DFT results

With r2SCAN, we obtain for KH2PO4 (P21/c) a m*_DOS (electrons) of 0.53 m_e, a conduction band effective density of states Nc at 300 K of 9.6e+18 per cm³, an energy offset of the second conduction band from the first of 0.64 eV, an effective mass (holes) of 20 m_e, an effective hole mass for density of states calculations of 19 m_e and a valence-band effective DOS at 300 K of 2.1e+21 per cm³. With r2SCAN, we obtain for Ta2K2O3F6 (#62) a m*_DOS (electrons) of 9.7 m_e, a conduction band effective density of states Nc at 300 K of 7.6e+20 per cm³, an energy offset of the second conduction band from the first of 0.00 eV, an effective mass (holes) of 1.8 m_e, an effective hole mass for density of states calculations of 8.1 m_e and a valence-band effective DOS at 300 K of 5.7e+20 per cm³.